{"compound": "tetragonal ordered TiGaSn₀.₅Ge₀.₅", "space_group": "No. 99", "system": "biaxially strained by -1.2% in the (001) plane", "method": "PBEsol", "mean density of states in a window of roughly ±0.2 eV centred on EF [states/eV per atom]": 0.598, "E_strained − E_unstrained [meV per atom]": 2.850, "average in-plane stress (tensile positive) [GPa]": -2.327}
{"compound": "rutile GeO₂", "space_group": "No. 136", "method": "PET-MAD-S 1.6 (machine-learned potential)", "remark": "without LO-TO splitting", "highest-frequency Γ mode without LO–TO splitting [cm-1]": 842, "observed": "highest zone-centre phonon = 870 cm⁻¹ (rutile, single crystal, B2g, Raman)"}